DFT results

[PBEsol] Zr3N2O3 in Cmc21, +2% equibiaxial strain in (100): mean atomic volume = 14.5 A^3/atom
[LDA] Sb3InS3Se3 in R3m: mean atomic volume = 23.8 A^3/atom
[r2SCAN] CuSbTeSe in R3m: formation enthalpy = -0.10 eV/atom
[r2SCAN] Cd3ZnSe4 in P21, +1.5% uniaxial deformation along [001]: maximum first-shell Se–neighbour separation r_max = 2.687 angstrom, mean transverse strain ε_trans = -0.535 %